DFT results

When triclinic ZnCaSi<sub>3</sub>O<sub>8</sub> (P-1, #2) is calculated with r2SCAN, the energy above hull (E<sub>hull</sub>) is 4 meV per atom, the cohesive energy is 6.01 eV/atom and the density ρ is 3.13 g/cm^3. When tetragonal AcLiOTe (P4/nmm, #129) is calculated with r2SCAN, the avg. Bader vol. (Li) is 3.9 Å^3, the avg. Bader vol. (Ac) is 24.0 Å^3, the avg. Bader vol. (O) is 14.9 Å^3 and the avg. Bader vol. (Te) is 50.4 Å^3. When orthorhombic U<sub>3</sub>Rb<sub>4</sub>O<sub>10</sub> (Cmmm, #65) is calculated with r2SCAN+U, the total magnetic moment per atom is 0.1 Bohr magnetons per atom. When rhombohedral Al<sub>2</sub>SrAs<sub>2</sub> (R-3m, #166) is calculated with r2SCAN with spin–orbit coupling, the spin-splitting energy ΔE (VB) is 0.00 meV, the k-linear spin-splitting coefficient of the valence band is 0.00 eV Å, the CB spin splitting is 0.00 meV and the spin-splitting coefficient α<sub>CB</sub> is 0.00 eV Å. We ran r2SCAN+U on MgMn2O4 (Imma) and found that its conduction-band effective mass is 1.50 m₀. We ran r2SCAN on tetragonal Pd<sub>5</sub>HfGe (P4/mmm, #123) and found that its nearest-neighbour Pd–Ge distance is 2.52 Å, its nearest-neighbour Hf–Pd distance is 2.81 Å and its d<sub>NN</sub>(Pd–Pd) is 2.81 Å. We ran r2SCAN on hexagonal Zr<sub>2</sub>Hf<sub>3</sub>Ge<sub>3</sub> (P6<sub>3</sub>/mcm, #193) and found that its real part of the dielectric function at 633 nm is 9.4 and its imaginary part of the dielectric function at 633 nm is 23. We ran r2SCAN on cubic GaPtRuMg (F-43m, #216) and found that its interband ε<sub>2</sub> at 3 eV is 9.0 and its interband ε<sub>2</sub> at 5 eV is 6.5.